Compound  Symmetry  Theory  Remark  Alloy formation enthalpy from the I-4m2 parent compounds CsKNO8Br and KRbNO8Br [meV per atom]
ordered Cs0.5KRb0.5NO8Br  C222, no. 21  vdW-DF  doubtful: the cell and its end members may not have kept one structure  0.570